Calculated properties

According to HSE06, a Si vacancy defect near the (001) Si/Si4O5N2 interface (0.6 Å from interface 2 into the Si, bonds to 2 O and 2 Si) (remark: one site in one model; a metastable level; a nearby site is lower; a lower state of another sort isn't counted; the defect moves or rebonds away from this site; includes a wider rearrangement of the stack; its rebonding leaves an atom further out short of a bond; this method missed its lab check) has a vertical level above valence band of Si (charge -1 to -2) of 1.29 eV, a relaxation energy after the vertical transition (charge -1 to -2) of 0.30 eV, a vertical level above valence band of Si (charge -2 to -1) of 0.76 eV, a relaxation energy after the vertical transition (charge -2 to -1) of 0.23 eV and a mass-weighted displacement ΔQ between the charge states (-1/-2) of 2.8 amu^½ Å.